Computed values

| Crystal | System | Method | Remark | Result |
|---|---|---|---|---|
| amorphous phase of In-Ga-Zn-O with 1:2:1 cation stoichiometry | O atom (of a hydroxyl; neighbours Ga at 1.87 Å (which has 4 O), In at 2.13 Å (5 O); H at 1.001 Å; 1.0 Å from the defect) at interstitial H (charge +1; as a hydroxyl; nearest metals In at 2.5 Å, Ga at 2.5 Å, In at 2.6 Å, Ga at 3.0 Å and Ga at 3.0 Å) | r²SCAN with a full core hole | such values missed their lab check; a learned potential made the glass; includes a lasting rearrangement of the glass | shift of the onset of the O K-edge absorption (relative to the same atom without the defect) 1.19 eV; shift of the centroid of the O K-edge absorption (relative to the same atom without the defect) 1.03 eV |
| thermal ALD cycle IrH(PF3)4/purge/1,3-cyclohexadiene/purge for Ir growth on Ir(111) | doses: 10 Pa for 2 s then 100 Pa for 10 s, with 5 s purges, chd: 1,3-cyclohexadiene | a mean-field microkinetic model on rev-vdW-DF2 (worse than guessing on published processes) | this model missed its lab check; no growth of Ir, with solid C favoured; that may be false, as this functional puts deposition too far uphill | net Ir growth per cycle (100 °C) 0.00 atoms/nm²; net Ir growth per cycle (300 °C) 0.00 atoms/nm²; net Ir growth per cycle (400 °C) 0.0055 atoms/nm² |
| a-SiOₓ with x = 1.75 and one extra Al atom | in the +3 charge state, mean over the most stable site of each cell | DFT (r2SCAN) | the glass is a bond-switching model | net spin moment 0 μB |
| bare TiN(100) versus amorphous SiO2 with 4.1 OH per nm² | initial uptake of bis(tert-butylimido)bis(dimethylamido)molybdenum after the inhibitor pyridine (100 Pa; a full layer wherever it stays), precursor at 10 Pa | transition-state theory on rev-vdW-DF2//r²SCAN+rVV10 (no better than guessing on published processes) | this method missed its lab check on sticking probabilities; first steps on ideal surfaces, not a film's selectivity; one patch of a glass that a learned potential made; the slab has a lower form; this approach missed its lab check on selectivity; uptake on SiO2 may be too high; uptake on TiN(100) may be too low | log10 of the uptake rate on TiN(100) over that on SiO2 (150 °C) -54.9; log10 of the uptake rate on TiN(100) over that on SiO2 (250 °C) -46.6; log10 of the uptake rate on TiN(100) over that on SiO2 (350 °C) -40.9 |